Formula; Symmetry; System; Theory; Result
LaRh2GaGe; I4mm, #107; neutral La vacancy defect, pure-element reservoirs, 25-atom supercell; DFT (r2SCAN); formation energy 4.2 eV
BaIr2Sn2; -; thin (010)-oriented layer, ca. 12 Å thick, in the ordered crystal's own setting, outermost Sn sites occupied by Si; SOGGA; work function 3.8 eV